First-principles data

trigonal Al3Zn9Mo2 (P-3m1), neutral molybdenum vacancy (V_Mo), vs. pure elements, 42 atoms/cell / r2SCAN+rVV10 / formation energy 3.00 eV
rhombohedral Al3Ag4 (R3), neutral aluminum vacancy (V_Al), calculated in a cell of 28 atoms / r2SCAN+SOC / density of states within about 0.4 eV of the Fermi energy 0.266 states/eV per atom
triclinic TiNa4O4 (P-1), neutral sodium vacancy (V_Na) (site 1 of 4), calculated in a cell of 36 atoms / DD-RSH-CAM / theoretical largest energy gap near the Fermi level 3.639 eV / theoretical gap between the highest occupied and lowest unoccupied levels 3.346 eV / total spin magnetic moment of the cell 1 μB / highest spin magnetic moment among all atomic sites 0.778 μB
SrB2C2 (P4/mbm), (100) surface, 13.5 Å film / PET-OMat-S (machine-learned potential) / surface energy 1.94 J/m²
tetragonal CuAgCo2 (I4/mmm), palladium dopant on a copper site (Pd_Cu), 1 in every 9 substituted / DFT-r2SCAN / density of states within about 0.4 eV of the Fermi energy 0.613 states/eV per atom / spin polarization ratio near the Fermi energy -57.98 % / total spin magnetic moment of the cell 33.47 μB / highest spin magnetic moment among all atomic sites 1.967 μB
η-Ni2Ti4O, copper dopant on a nickel site (Cu_Ni), 1 in every 8 substituted / r2SCAN+rVV10 / density of states within about 0.4 eV of the Fermi energy 0.724 states/eV per atom / spin polarization ratio near the Fermi energy 17.18 % / total spin magnetic moment of the cell 11.37 μB / highest spin magnetic moment among all atomic sites 0.510 μB
RuZnSn4 (I4/mcm), neutral Zn vacancy, 24-atom cell / DFT-PBEsol (remark: doubtful) / density of states within about 0.4 eV of the Fermi energy 0.261 states/eV per atom
cubic IrCo3Ti4As4 (P-43m) / DFT-PBEsol / bulk elastic modulus 181 GPa